Calculated properties

[r²SCAN] CsBeVO4 [F-43m], (111) surface: surface energy σ = 0.48 J/m^2
[r²SCAN] Sr2Pa3Hf5N10 [C2/m], (100) surface: surface energy σ = 0.73 J/m^2
[r²SCAN] Pd7Te3 [C2/m], (001) surface: surface energy σ = 0.62 J/m^2
[r²SCAN] zirconium cobalt silicide (ZrCoSi) [Pnma, no. 62], (210) surface: surface energy σ = 2.17 J/m^2
[r²SCAN+rVV10] zinc aluminum tin arsenide (ZnAl2SnAs4) [I-42m, no. 121], (103) surface: surface energy σ = 0.96 J/m^2
[r²SCAN] Co-Ru compound Co3Ru [P-6m2, no. 187], (10-12) surface: surface energy σ = 2.40 J/m^2
[r²SCAN] TlGa5(OH)6F12 [P-1], (10-1) surface: surface energy σ = 0.60 J/m^2
[r²SCAN+rVV10] (250)-oriented Zn4Sb2Te3 surface [P2221, no. 17]: surface energy σ = 0.49 J/m^2
[r²SCAN] iron aluminum silicide (Fe3Al3Si2) [P1, no. 1], (010) surface: surface energy σ = 1.79 J/m^2
[r²SCAN] calcium palladium boride (CaPd2B) [P6222, no. 180], (11-22) surface: surface energy σ = 1.32 J/m^2
[r²SCAN+rVV10] (010)-oriented Hg5Cd12SnSe6S12 surface [Cm, no. 8] (remark: perhaps lowered by a distortion): surface energy σ = 0.41 J/m^2
[r²SCAN] lithium magnesium oxide (Li2MgO2) [P-3m1, no. 164], (0001) surface: surface energy σ = 0.55 J/m^2